Simulation summary

When F-for-Se substitution in suspended single-layer GeSe with puckered (phosphorene-like) structure is calculated with r2SCAN+rVV10 + SOC (remark: the same atoms are lower as another defect; an unsure charge correction; such values missed their lab check), the transition level above valence band (-1/-2) is 1.95 eV, the transition level below conduction band (-1/-2) is -0.38 eV and the transition level relative to the vacuum level (-1/-2) is -3.02 eV.
When an intermediate in the gas-phase ligand-exchange reaction IrCl(CO)3 + AlI3 → IrI(CO)3 + AlClI2 (singlet, with both the old and the new bonds, off the path) is calculated with ωB97X-D3(BJ), the Al-Cl distance (bond that the reaction forms) is 2.25 Å and the Al-Cl Mayer bond order (bond that the reaction forms) is 0.74.
We ran r2SCAN-D4//ωB97X-D3(BJ) on the gas-phase dissociation RhCp(vtms)(CO) → RhCp(CO) + SiMe3(vinyl) (vtms: vinyltrimethylsilane) (remark: not checked against measurements; a ground state's spin is unsure) and found that its bond dissociation energy at 0 K is 2.22 eV.
We ran ωB97M-V/SMD//B3LYP-D4 with 12 explicit outer waters plus a DLPNO-CCSD(T) correction found without them on [Al(H2O)6]³⁺(aq) + C9H6NO⁻(aq) ⇌ [Al(C9H6NO)(H2O)4]²⁺(aq) + 2 H2O (ligand, in any protonation state: 8-hydroxyquinolinate) (remark: the same calculation in ωB97M-V/SMD missed its lab check; the method's mean absolute error on like measurements is 2.3 log units) and found that its log10 of the binding constant at 25 °C is 11.5.
When the protolytic elimination of HF from TiCl3F + HCl to form TiCl4 in the gas phase is calculated with PW6B95-D3(BJ)//ωB97X-D3(BJ) (remark: the same calculation in ωB97M-V missed its lab check on activation energies), the activation enthalpy at 298 K (from separated reactants, singlet path) is 54.7 kJ/mol.
When the reaction SnCl3* → SnCl2* + Cl* (decomposition of an adsorbed fragment; the group's Cl moves to a surface Si atom that is three or more bonds from its site, and its Sn atom bonds to a surface Si atom that is three or more bonds from its site) at neighbouring atoms of two dimers in one row (Si-SnCl3 and Si-Cl) on otherwise clean Si(001) 2×1 (2.36 nm² cell) is calculated with r2SCAN+rVV10 (remark: a state with two lone dangling bonds may have a lower, spin-polarized form; the surface rearranged as it relaxed), the zero-point correction to the reaction energy is 0.02 eV.
We ran r2SCAN with HSE06 band edges on As_{Zn} in ordered ZnSe0.25S0.75 (space group P-43m) (an ordered alloy) (remark: the host's gap may be too narrow) and found that its transition level above valence band (+1/0) is 1.84 eV, its transition level below conduction band (+1/0) is 1.19 eV, its transition level above valence band (0/-1) is 2.46 eV and its transition level below conduction band (0/-1) is 0.57 eV.
We ran RPBE on rescaled PBEsol geometries on the step along [010] on the (100) surface of Co (space group Fm-3m) (unreconstructed, one layer high, from the vicinal (501) surface with terraces 8.7 Å wide) (remark: the same calculation in r2SCAN+rVV10 missed its lab check) and found that its step formation energy per period is 367 meV and its step formation energy per length is 103.3 meV/Å.